Relaxed structures from a DFT study of EtOH adsorbed on hydroxylated tetragonal SrTiO3(001), SrO-ended, with 3.3 OH that bridge two Sr and 3.3 lattice OH per nm²

They can include metastable forms and reference structures, such as a clean host or a free molecule. Learned potentials proposed many of the starting structures, and made any amorphous part.

A slab (C2H22O65Sr24Ti16), relaxed in r2SCAN+rVV10 with the first 52 atoms held:
129
Lattice="11.0046 0 0 0 11.0046 0 0 0 34" pbc="T T F"
H 7.202 3.811 5.001
H 1.052 4.454 5.002
H 1.699 9.312 5
H 6.559 9.95 5.001
O 7.132 3.881 5.954
O 1.125 4.382 5.954
O 1.627 9.383 5.953
O 6.628 9.88 5.954
H 8.071 2.937 6.75
H 2.567 8.441 6.75
H 5.689 10.823 6.749
H 0.185 5.322 6.752
O 5.189 0.32 7.47
O 8.568 2.433 7.471
O 10.689 5.822 7.472
O 3.065 7.939 7.47
Sr 2.659 0.046 7.571
O 10.838 0.168 7.592
O 2.918 2.586 7.591
Sr 0.096 2.71 7.569
Sr 5.461 2.849 7.569
Sr 2.797 5.41 7.571
Sr 8.16 5.549 7.572
O 5.336 5.67 7.591
O 8.421 8.091 7.593
Sr 5.598 8.211 7.57
Sr 10.963 8.352 7.569
Sr 8.299 10.91 7.571
O 6.912 4.096 9.231
O 1.341 4.164 9.23
O 1.41 9.598 9.231
O 6.843 9.667 9.232
Ti 10.989 0.018 9.427
O 6.875 1.38 9.446
Ti 2.769 2.735 9.428
O 9.629 4.127 9.438
Ti 5.487 5.519 9.428
O 1.373 6.882 9.445
Ti 8.273 8.237 9.431
O 4.128 9.629 9.438
Ti 5.491 0.014 9.511
O 1.373 1.379 9.488
Ti 8.268 2.739 9.513
O 4.128 4.127 9.488
Ti 10.993 5.516 9.513
O 6.875 6.882 9.488
Ti 2.765 8.243 9.513
O 9.63 9.63 9.49
O 4.135 1.363 9.721
O 9.615 1.387 9.721
O 4.112 6.889 9.72
O 9.636 6.866 9.723
Sr 2.704 0.04 11.429
Sr 0.053 2.719 11.425
Sr 5.47 2.799 11.432
O 2.604 2.924 11.421
O 8.11 2.91 11.428
O 0.146 5.356 11.431
O 5.649 5.353 11.432
Sr 2.79 5.452 11.435
Sr 8.2 5.532 11.437
Sr 5.549 8.213 11.432
Sr 10.962 8.304 11.434
O 2.606 8.408 11.437
O 8.1 8.426 11.439
O 0.154 10.835 11.427
O 5.647 10.84 11.436
Sr 8.287 10.956 11.441
O 4.132 1.36 13.146
O 9.622 1.388 13.126
O 4.101 6.889 13.18
O 9.637 6.875 13.151
O 1.385 1.391 13.32
Ti 10.985 5.504 13.347
Ti 2.751 8.249 13.341
Ti 5.506 0.009 13.362
Ti 10.99 0.026 13.428
O 6.861 1.399 13.385
Ti 2.772 2.729 13.42
Ti 8.264 2.712 13.353
O 4.135 4.125 13.368
O 9.632 4.126 13.428
Ti 5.49 5.51 13.434
O 1.368 6.888 13.433
O 6.862 6.889 13.35
Ti 8.256 8.239 13.438
O 4.133 9.621 13.45
O 9.636 9.631 13.428
O 6.919 4.101 13.63
O 1.348 4.174 13.619
O 1.412 9.599 13.627
O 6.858 9.685 13.661
O 10.945 0.235 15.248
Sr 2.658 0.07 15.268
O 2.904 2.596 15.264
Sr 0.107 2.734 15.293
Sr 5.461 2.849 15.291
Sr 2.799 5.411 15.281
Sr 8.151 5.53 15.29
O 5.343 5.662 15.276
O 8.371 8.048 15.27
Sr 5.578 8.195 15.284
Sr 10.932 8.309 15.27
O 5.197 0.338 15.394
O 8.569 2.394 15.385
O 10.681 5.802 15.394
O 3.016 7.961 15.448
Sr 8.383 10.819 15.469
H 8.079 2.902 16.105
H 0.186 5.328 16.126
H 2.516 8.488 16.116
H 5.675 10.808 16.102
O 7.143 3.857 16.911
O 1.147 4.415 16.925
O 1.529 9.544 17.024
O 6.541 9.82 16.952
H 10.938 9.998 17.334
O 9.94 9.932 17.424
H 9.153 7.389 17.566
H 7.22 3.783 17.863
H 1.076 4.457 17.88
H 1.861 9.288 17.889
H 6.383 9.966 17.886
H 10.821 7.431 18.191
C 9.782 7.7 18.404
C 9.622 9.195 18.603
H 8.581 9.425 18.838
H 9.475 7.149 19.296
H 10.243 9.549 19.436

A slab (C2H22O65Sr24Ti16), relaxed in r2SCAN+rVV10 with the first 52 atoms held:
129
Lattice="11.0046 0 0 0 11.0046 0 0 0 34" pbc="T T F"
H 7.202 3.811 5.001
H 1.052 4.454 5.002
H 1.699 9.312 5
H 6.559 9.95 5.001
O 7.132 3.881 5.954
O 1.125 4.382 5.954
O 1.627 9.383 5.953
O 6.628 9.88 5.954
H 8.071 2.937 6.75
H 2.567 8.441 6.75
H 5.689 10.823 6.749
H 0.185 5.322 6.752
O 5.189 0.32 7.47
O 8.568 2.433 7.471
O 10.689 5.822 7.472
O 3.065 7.939 7.47
Sr 2.659 0.046 7.571
O 10.838 0.168 7.592
O 2.918 2.586 7.591
Sr 0.096 2.71 7.569
Sr 5.461 2.849 7.569
Sr 2.797 5.41 7.571
Sr 8.16 5.549 7.572
O 5.336 5.67 7.591
O 8.421 8.091 7.593
Sr 5.598 8.211 7.57
Sr 10.963 8.352 7.569
Sr 8.299 10.91 7.571
O 6.912 4.096 9.231
O 1.341 4.164 9.23
O 1.41 9.598 9.231
O 6.843 9.667 9.232
Ti 10.989 0.018 9.427
O 6.875 1.38 9.446
Ti 2.769 2.735 9.428
O 9.629 4.127 9.438
Ti 5.487 5.519 9.428
O 1.373 6.882 9.445
Ti 8.273 8.237 9.431
O 4.128 9.629 9.438
Ti 5.491 0.014 9.511
O 1.373 1.379 9.488
Ti 8.268 2.739 9.513
O 4.128 4.127 9.488
Ti 10.993 5.516 9.513
O 6.875 6.882 9.488
Ti 2.765 8.243 9.513
O 9.63 9.63 9.49
O 4.135 1.363 9.721
O 9.615 1.387 9.721
O 4.112 6.889 9.72
O 9.636 6.866 9.723
Sr 2.704 0.043 11.434
Sr 0.053 2.722 11.436
Sr 5.464 2.804 11.434
O 2.603 2.905 11.431
O 8.107 2.901 11.431
O 0.143 5.346 11.428
O 5.648 5.333 11.421
Sr 2.784 5.456 11.432
Sr 8.2 5.536 11.426
Sr 5.55 8.216 11.427
Sr 10.971 8.305 11.441
O 2.607 8.424 11.435
O 8.098 8.428 11.427
O 0.152 10.837 11.439
O 5.647 10.854 11.438
Sr 8.297 10.957 11.434
O 4.122 6.899 13.146
O 9.637 6.87 13.125
O 4.153 1.369 13.181
O 9.621 1.384 13.152
Ti 5.501 0.006 13.34
Ti 8.272 2.751 13.347
O 6.87 6.865 13.321
Ti 11.001 0.017 13.439
O 1.392 1.368 13.351
O 6.886 1.369 13.432
Ti 2.764 2.746 13.433
O 4.117 4.133 13.367
O 9.625 4.134 13.428
Ti 5.481 5.526 13.42
Ti 10.992 5.543 13.353
O 1.394 6.857 13.381
Ti 2.746 8.245 13.363
Ti 8.268 8.23 13.43
O 9.62 9.631 13.429
O 4.119 9.643 13.451
O 6.905 4.082 13.618
O 1.333 4.156 13.629
O 6.84 9.661 13.627
O 1.394 9.576 13.662
O 8.315 8.021 15.249
Sr 2.676 0.063 15.284
O 10.886 0.21 15.272
O 2.91 2.596 15.275
Sr 0.104 2.726 15.288
Sr 5.454 2.846 15.281
Sr 2.791 5.406 15.292
Sr 8.147 5.521 15.292
O 5.348 5.659 15.264
Sr 5.593 8.183 15.267
Sr 8.322 10.953 15.269
O 5.239 0.298 15.448
O 8.577 2.457 15.392
O 10.691 5.867 15.384
O 3.055 7.917 15.393
Sr 10.873 8.447 15.47
H 8.066 2.929 16.125
H 0.174 5.357 16.104
H 2.577 8.454 16.101
H 5.734 10.77 16.117
O 7.108 3.841 16.926
O 1.107 4.398 16.911
O 1.718 9.44 16.955
O 6.71 9.706 17.028
H 8.32 9.29 17.345
O 9.318 9.381 17.407
H 9.884 1.007 17.551
H 7.184 3.788 17.88
H 1.033 4.472 17.863
H 1.888 9.281 17.884
H 6.367 9.954 17.891
H 8.262 0.77 18.246
C 9.332 0.609 18.406
C 9.657 10.14 18.567
H 10.732 10.014 18.705
H 9.623 1.173 19.295
H 9.146 9.721 19.442

A slab (C2H22O65Sr24Ti16), relaxed in r2SCAN+rVV10 with the first 52 atoms held:
129
Lattice="11.0046 0 0 0 11.0046 0 0 0 34" pbc="T T F"
H 7.202 3.811 5.001
H 1.052 4.454 5.002
H 1.699 9.312 5
H 6.559 9.95 5.001
O 7.132 3.881 5.954
O 1.125 4.382 5.954
O 1.627 9.383 5.953
O 6.628 9.88 5.954
H 8.071 2.937 6.75
H 2.567 8.441 6.75
H 5.689 10.823 6.749
H 0.185 5.322 6.752
O 5.189 0.32 7.47
O 8.568 2.433 7.471
O 10.689 5.822 7.472
O 3.065 7.939 7.47
Sr 2.659 0.046 7.571
O 10.838 0.168 7.592
O 2.918 2.586 7.591
Sr 0.096 2.71 7.569
Sr 5.461 2.849 7.569
Sr 2.797 5.41 7.571
Sr 8.16 5.549 7.572
O 5.336 5.67 7.591
O 8.421 8.091 7.593
Sr 5.598 8.211 7.57
Sr 10.963 8.352 7.569
Sr 8.299 10.91 7.571
O 6.912 4.096 9.231
O 1.341 4.164 9.23
O 1.41 9.598 9.231
O 6.843 9.667 9.232
Ti 10.989 0.018 9.427
O 6.875 1.38 9.446
Ti 2.769 2.735 9.428
O 9.629 4.127 9.438
Ti 5.487 5.519 9.428
O 1.373 6.882 9.445
Ti 8.273 8.237 9.431
O 4.128 9.629 9.438
Ti 5.491 0.014 9.511
O 1.373 1.379 9.488
Ti 8.268 2.739 9.513
O 4.128 4.127 9.488
Ti 10.993 5.516 9.513
O 6.875 6.882 9.488
Ti 2.765 8.243 9.513
O 9.63 9.63 9.49
O 4.135 1.363 9.721
O 9.615 1.387 9.721
O 4.112 6.889 9.72
O 9.636 6.866 9.723
Sr 2.703 0.043 11.434
Sr 0.053 2.721 11.437
Sr 5.463 2.804 11.435
O 2.604 2.906 11.431
O 8.106 2.901 11.432
O 0.146 5.347 11.429
O 5.646 5.333 11.421
Sr 2.785 5.456 11.432
Sr 8.2 5.537 11.426
Sr 5.551 8.216 11.428
Sr 10.97 8.305 11.441
O 2.605 8.421 11.435
O 8.1 8.427 11.427
O 0.149 10.838 11.438
O 5.649 10.855 11.437
Sr 8.299 10.955 11.433
O 4.117 6.896 13.146
O 9.635 6.867 13.126
O 4.15 1.366 13.18
O 9.615 1.38 13.155
Ti 5.502 0.008 13.339
O 1.389 1.371 13.345
Ti 8.275 2.753 13.345
O 6.865 6.867 13.315
Ti 0.001 0.017 13.44
O 6.882 1.372 13.436
Ti 2.763 2.746 13.434
O 4.118 4.131 13.372
O 9.625 4.13 13.425
Ti 5.483 5.527 13.421
Ti 10.994 5.542 13.354
O 1.389 6.862 13.392
Ti 2.751 8.246 13.362
Ti 8.267 8.227 13.431
O 4.121 9.639 13.445
O 9.623 9.627 13.432
O 6.904 4.084 13.619
O 1.334 4.157 13.632
O 6.842 9.663 13.627
O 1.396 9.58 13.657
O 8.307 8.007 15.249
Sr 2.676 0.058 15.284
O 10.894 0.218 15.269
O 2.907 2.591 15.276
Sr 0.106 2.726 15.299
Sr 5.451 2.841 15.279
Sr 2.796 5.412 15.291
Sr 8.144 5.515 15.295
O 5.35 5.668 15.263
Sr 5.603 8.194 15.277
Sr 8.331 10.962 15.253
O 5.232 0.289 15.446
O 8.58 2.462 15.401
O 10.685 5.857 15.386
O 3.061 7.926 15.396
Sr 10.877 8.435 15.451
H 8.061 2.931 16.13
H 0.177 5.355 16.105
H 2.579 8.454 16.107
H 5.746 10.782 16.115
O 7.094 3.841 16.926
O 1.118 4.406 16.913
O 1.705 9.441 16.949
O 6.744 9.747 17.032
H 8.351 9.347 17.33
O 9.349 9.471 17.33
H 7.154 3.797 17.881
H 1.046 4.487 17.865
H 1.817 9.295 17.89
H 6.402 10.007 17.891
H 10.713 10.795 18.005
H 9.034 0.344 18.161
C 9.703 10.479 18.274
C 9.64 9.964 19.697
H 10.312 9.112 19.819
H 8.629 9.637 19.95
H 9.935 10.742 20.404

A slab (C2H22O65Sr24Ti16), relaxed in r2SCAN+rVV10 with the first 52 atoms held:
129
Lattice="11.0046 0 0 0 11.0046 0 0 0 34" pbc="T T F"
H 7.202 3.811 5.001
H 1.052 4.454 5.002
H 1.699 9.312 5
H 6.559 9.95 5.001
O 7.132 3.881 5.954
O 1.125 4.382 5.954
O 1.627 9.383 5.953
O 6.628 9.88 5.954
H 8.071 2.937 6.75
H 2.567 8.441 6.75
H 5.689 10.823 6.749
H 0.185 5.322 6.752
O 5.189 0.32 7.47
O 8.568 2.433 7.471
O 10.689 5.822 7.472
O 3.065 7.939 7.47
Sr 2.659 0.046 7.571
O 10.838 0.168 7.592
O 2.918 2.586 7.591
Sr 0.096 2.71 7.569
Sr 5.461 2.849 7.569
Sr 2.797 5.41 7.571
Sr 8.16 5.549 7.572
O 5.336 5.67 7.591
O 8.421 8.091 7.593
Sr 5.598 8.211 7.57
Sr 10.963 8.352 7.569
Sr 8.299 10.91 7.571
O 6.912 4.096 9.231
O 1.341 4.164 9.23
O 1.41 9.598 9.231
O 6.843 9.667 9.232
Ti 10.989 0.018 9.427
O 6.875 1.38 9.446
Ti 2.769 2.735 9.428
O 9.629 4.127 9.438
Ti 5.487 5.519 9.428
O 1.373 6.882 9.445
Ti 8.273 8.237 9.431
O 4.128 9.629 9.438
Ti 5.491 0.014 9.511
O 1.373 1.379 9.488
Ti 8.268 2.739 9.513
O 4.128 4.127 9.488
Ti 10.993 5.516 9.513
O 6.875 6.882 9.488
Ti 2.765 8.243 9.513
O 9.63 9.63 9.49
O 4.135 1.363 9.721
O 9.615 1.387 9.721
O 4.112 6.889 9.72
O 9.636 6.866 9.723
Sr 2.71 0.027 11.433
Sr 0.051 2.722 11.43
Sr 5.475 2.806 11.433
O 2.573 2.914 11.414
O 8.09 2.885 11.426
O 0.141 5.378 11.425
O 5.693 5.388 11.441
Sr 2.78 5.457 11.437
Sr 5.512 8.214 11.438
Sr 0.012 8.298 11.434
O 2.609 8.388 11.425
O 0.161 10.845 11.415
O 5.668 10.852 11.433
Sr 8.288 10.99 11.43
Sr 8.215 5.506 11.451
O 8.043 8.398 11.48
O 4.155 1.396 13.133
O 9.64 1.412 13.139
O 4.149 6.913 13.149
O 9.647 6.932 13.146
O 1.388 1.363 13.336
O 4.088 4.146 13.308
Ti 8.281 8.231 13.345
O 9.593 9.666 13.322
Ti 10.998 0.004 13.415
Ti 2.783 2.713 13.395
Ti 8.261 2.724 13.357
O 9.595 4.166 13.358
Ti 10.976 5.492 13.364
O 1.395 6.866 13.425
Ti 2.781 8.219 13.358
O 4.081 9.663 13.375
Ti 5.494 10.965 13.376
O 6.91 1.347 13.453
Ti 5.484 5.496 13.463
O 6.876 4.06 13.62
O 1.299 4.157 13.612
O 6.936 6.87 13.563
O 1.393 9.58 13.605
O 6.804 9.625 13.672
O 2.873 2.601 15.249
Sr 2.646 0.041 15.28
O 10.874 0.16 15.252
Sr 0.135 2.688 15.297
Sr 5.392 2.798 15.277
Sr 2.761 5.373 15.296
O 5.237 5.54 15.263
Sr 0.057 8.343 15.316
Sr 8.334 10.948 15.275
O 5.137 0.283 15.364
O 8.636 2.52 15.38
Sr 8.089 5.38 15.449
O 10.655 5.809 15.372
O 3.068 7.932 15.395
O 8.623 8.37 15.367
Sr 5.627 8.119 15.48
H 8.05 2.841 16.145
H 0.145 5.314 16.104
H 8.136 7.959 16.149
H 2.609 8.445 16.136
H 5.696 10.844 16.097
O 7.001 3.584 16.942
O 1.078 4.388 16.917
O 1.698 9.403 16.932
O 6.671 10.041 16.89
O 7.264 7.024 17.049
H 6.593 10.073 17.845
H 7.028 3.692 17.894
H 1.003 4.468 17.869
H 1.731 9.35 17.888
H 9.664 6.847 18.24
H 9.193 8.559 18.19
C 7.53 7.192 18.401
C 8.981 7.594 18.661
H 6.875 7.963 18.848
H 7.317 6.261 18.958
H 9.192 7.684 19.73

A slab (C2H22O65Sr24Ti16), relaxed in r2SCAN+rVV10 with the first 52 atoms held:
129
Lattice="11.0046 0 0 0 11.0046 0 0 0 34" pbc="T T F"
H 7.202 3.811 5.001
H 1.052 4.454 5.002
H 1.699 9.312 5
H 6.559 9.95 5.001
O 7.132 3.881 5.954
O 1.125 4.382 5.954
O 1.627 9.383 5.953
O 6.628 9.88 5.954
H 8.071 2.937 6.75
H 2.567 8.441 6.75
H 5.689 10.823 6.749
H 0.185 5.322 6.752
O 5.189 0.32 7.47
O 8.568 2.433 7.471
O 10.689 5.822 7.472
O 3.065 7.939 7.47
Sr 2.659 0.046 7.571
O 10.838 0.168 7.592
O 2.918 2.586 7.591
Sr 0.096 2.71 7.569
Sr 5.461 2.849 7.569
Sr 2.797 5.41 7.571
Sr 8.16 5.549 7.572
O 5.336 5.67 7.591
O 8.421 8.091 7.593
Sr 5.598 8.211 7.57
Sr 10.963 8.352 7.569
Sr 8.299 10.91 7.571
O 6.912 4.096 9.231
O 1.341 4.164 9.23
O 1.41 9.598 9.231
O 6.843 9.667 9.232
Ti 10.989 0.018 9.427
O 6.875 1.38 9.446
Ti 2.769 2.735 9.428
O 9.629 4.127 9.438
Ti 5.487 5.519 9.428
O 1.373 6.882 9.445
Ti 8.273 8.237 9.431
O 4.128 9.629 9.438
Ti 5.491 0.014 9.511
O 1.373 1.379 9.488
Ti 8.268 2.739 9.513
O 4.128 4.127 9.488
Ti 10.993 5.516 9.513
O 6.875 6.882 9.488
Ti 2.765 8.243 9.513
O 9.63 9.63 9.49
O 4.135 1.363 9.721
O 9.615 1.387 9.721
O 4.112 6.889 9.72
O 9.636 6.866 9.723
Sr 2.703 0.035 11.432
Sr 0.052 2.713 11.435
Sr 5.465 2.8 11.427
O 2.58 2.9 11.421
O 8.105 2.904 11.437
O 5.671 5.348 11.427
O 0.146 5.354 11.431
Sr 2.785 5.451 11.425
Sr 8.203 5.547 11.435
Sr 5.551 8.22 11.438
Sr 10.977 8.308 11.436
O 2.596 8.404 11.429
O 8.084 8.408 11.437
O 0.151 10.857 11.433
O 5.665 10.859 11.435
Sr 8.294 10.96 11.434
O 4.144 1.372 13.142
O 4.115 6.887 13.124
O 9.637 6.872 13.148
O 9.62 1.403 13.177
Ti 8.26 2.754 13.343
O 4.114 4.119 13.323
Ti 11.001 5.523 13.346
Ti 5.491 0.001 13.36
Ti 10.999 0.015 13.435
O 1.38 1.367 13.367
O 6.887 1.373 13.443
Ti 2.773 2.732 13.42
O 9.619 4.139 13.438
Ti 5.479 5.52 13.43
O 1.381 6.874 13.43
O 6.877 6.871 13.42
Ti 2.789 8.243 13.355
Ti 8.272 8.252 13.435
O 4.107 9.647 13.39
O 9.62 9.644 13.356
O 6.91 4.094 13.633
O 1.328 4.153 13.617
O 1.402 9.586 13.634
O 6.826 9.652 13.654
Sr 2.655 0.04 15.294
O 10.847 0.162 15.277
O 2.907 2.596 15.262
Sr 0.096 2.706 15.284
Sr 5.432 2.846 15.267
Sr 2.768 5.402 15.279
O 5.263 5.577 15.251
Sr 8.198 5.586 15.283
O 8.449 8.12 15.266
Sr 10.967 8.359 15.304
Sr 8.31 10.934 15.28
O 5.164 0.314 15.391
O 8.552 2.48 15.441
O 10.705 5.826 15.399
O 3.119 7.94 15.385
Sr 5.703 8.143 15.44
H 8.022 2.987 16.102
H 0.185 5.316 16.124
H 2.61 8.427 16.106
H 5.683 10.853 16.119
O 1.112 4.365 16.921
O 1.651 9.36 16.912
O 6.673 9.975 16.925
O 6.981 3.979 16.999
H 6.539 5.545 17.375
O 6.576 6.53 17.572
H 4.517 6.792 17.685
H 7.275 3.686 17.866
H 1.041 4.439 17.874
H 1.713 9.298 17.866
H 6.669 10.002 17.882
C 5.418 6.856 18.323
H 5.527 7.901 18.631
H 5.116 4.919 19.213
C 5.238 5.957 19.53
H 4.352 6.247 20.099
H 6.109 6.019 20.183
